| Crystal | Case | Functional | Remark | ΔBE(O 1s) relative to the O mean in the defect-free film [eV] |
|---|---|---|---|---|
| low-density non-crystalline InGaZnO₄ (mass density 5.24 g/cm³) | O atom (neighbours Ga at 1.85 Å (which has 4 O), Ga at 1.91 Å (5 O), Ga at 1.92 Å (4 O)), melt-quench model no. 2, without defects | r²SCAN ΔSCF | not checked against measurements; a learned potential made the glass | 0.70 |